Simulation summary

Formula; Symmetry; Theory; Bulk modulus B [GPa]
orthorhombic Nd2Ni2Sn; No. 71; r2SCAN meta-GGA; 85